## h-BN in P63/mmc, N on B's site next to N on B's site, at the measured lattice, charge -1, spin 1/2, about C1 symmetry, nucleus: B with 3 N at 1.45 to 1.48 Å, 2.49 Å from the atom with the most spin
hybrid DFT (HSE06) results
remark: a lower, rearranged state exists
quadrupole coupling eQVzz/h of ¹¹B: 3.38 MHz
field-gradient asymmetry η: 0.13
net spin on the atom (in its Voronoi cell): 0.035 electrons
net s spin on the atom (in its PAW sphere): 0.003 electrons
net p spin on the atom (in its PAW sphere): 0.020 electrons